Computed values

Q: What does HSE06 give for LaInN2 (space group No. 62)?
A: The computed band gap is 1.6 eV.

Task: estimate the DD-r2SCANH with spin-orbit coupling result for LiYMgB2N4 (space group No. 10).
Answer: computed band gap 4.9 eV

Q: What does HSE06 give for Dy2CF2 (space group No. 166) (remark: 4f levels left out)?
A: The computed band gap is 1.7 eV.

Task: estimate the HSE06 result for Bi2ZnO4 (space group No. 135).
Answer: computed band gap 3.6 eV

Q: What does HSE06 give for IrAl (space group P213)?
A: The computed band gap is 0.3 eV.

Task: estimate the HSE06 result for Al8CO4N4 (space group P3).
Answer: computed band gap 4.6 eV

Q: What does HSE06 give for SnS (space group No. 40)?
A: The computed band gap is 0.7 eV.
In experiments on SnS (orthorhombic distorted rocksalt), the band gap is 1.1 eV.

Q: What does r2SCAN give for NiPd3Be4 (space group No. 123)?
A: The computed band gap is 0.0 eV.

Task: estimate the HSE06 result for ferroelectric LiTaO3 (space group No. 161).
Answer: computed band gap 5.4 eV
In the lab, it shows a band gap of 4.7 eV.

Task: estimate the r2SCAN+rVV10 result for LiInSeS (space group No. 164).
Answer: computed band gap 1.8 eV

Q: What does HSE06 give for RbY7Te20 (space group No. 8)?
A: The computed band gap is 0.0 eV.

Q: What does r2SCAN give for Cs2ZnTiS4 (space group Fddd)?
A: The computed band gap is 2.6 eV.

Task: estimate the an optimally tuned hybrid with spin-orbit coupling result for CuPS (space group No. 60).
Answer: computed band gap 1.3 eV

Q: What does HSE06 give for NdYZn2As2O2 (space group No. 160) (remark: 4f levels left out)?
A: The computed band gap is 1.6 eV.

Task: estimate the HSE06 result for Ge4TeSe3 (space group No. 166).
Answer: computed band gap 0.2 eV

Q: What does PBEsol give for cementite-type Pd3Si?
A: The computed band gap is 0.0 eV.

Task: estimate the r2SCAN+rVV10 result for Ta6RhSe2 (space group No. 139).
Answer: computed band gap 0.0 eV

Task: estimate the r2SCAN result for RbZrAsSe (space group R3m).
Answer: computed band gap 0.8 eV

Q: What does r2SCAN give for Ti3Ga2N2 (space group No. 194)?
A: The computed band gap is 0.0 eV.

Q: What does r2SCAN give for BiAuO2 (space group P2/c)?
A: The computed band gap is 0.6 eV.

Task: estimate the r2SCAN+rVV10 result for Zr5Te6 (space group P-3m1).
Answer: computed band gap 0.0 eV

Task: estimate the HSE06 result for Na2ZnSiSe3S (space group No. 1).
Answer: computed band gap 3.5 eV

Q: What does HSE06 give for ordered inverse spinel Mg2TiO4?
A: The computed band gap is 5.3 eV.

Task: estimate the HSE06 result for Cu4Al20TeS31 (space group No. 160).
Answer: computed band gap 2.3 eV

Task: estimate the HSE06 result for Mn8Fe3H22 (space group No. 215).
Answer: computed band gap 2.2 eV

Q: What does HSE06 give for LiMg2Al5Te10 (space group No. 82)?
A: The computed band gap is 2.8 eV.

Task: estimate the HSE06 result for Rh4Ti3Te4 (space group No. 121).
Answer: computed band gap 1.2 eV

Q: What does HSE06 give for TlBa2Ga3Te2Se6 (space group No. 10)?
A: The computed band gap is 1.4 eV.

Q: What does HSE06 give for AgGa7Ti8O28 (space group No. 1)?
A: The computed band gap is 2.3 eV.

Task: estimate the r2SCAN result for WRe2C2 (space group No. 194).
Answer: computed band gap 0.0 eV

Task: estimate the DD-RSH-CAM with spin-orbit coupling result for AlTe (space group C2/m).
Answer: computed band gap 2.1 eV

Task: estimate the HSE06 result for Zn2AlSbTe2 (space group No. 9).
Answer: computed band gap 2.3 eV